Q: What does CCSD(T)//ωB97X-D3(BJ) give for the metathesis reaction HfCl4 + SiF4 → HfCl3F + SiClF3 in the gas phase (remark: not checked against measurements)?
A: The reaction enthalpy at 298 K is 39.6 kJ/mol.

Q: What does ωB97M-V//ωB97X-D3(BJ) give for the formation of Mo(OH)Cl3I from MoOCl3 and HI via gas-phase addition (remark: not checked against measurements)?
A: The reaction enthalpy at 298 K is 8.9 kJ/mol, the Gibbs energy of reaction at 100 °C and 1 bar is 65.1 kJ/mol, the Gibbs energy of reaction at 200 °C and 1 bar is 80.1 kJ/mol, the Gibbs energy of reaction at 300 °C and 1 bar is 95.0 kJ/mol and the Gibbs energy of reaction at 400 °C and 1 bar is 109.7 kJ/mol.

Q: What does PW6B95-D3(BJ)//ωB97X-D3(BJ) give for the gas-phase ligand exchange Ti(CH3)2Cp2 + AlCl3 → Ti(CH3)2CpCl + AlCpCl2 (remark: not checked against measurements)?
A: The reaction enthalpy at 298 K is 28.6 kJ/mol.

Q: What does PBE0-D3(BJ)//ωB97X-D3(BJ) give for the gas-phase protolysis TaBr5 + (CH3)2NNH2 → Ta(CH3N(CH3)NH)Br4 + HBr (remark: the same calculation in ωB97M-V missed its lab check on transition metals' reaction enthalpies)?
A: The reaction enthalpy at 298 K is -29.2 kJ/mol.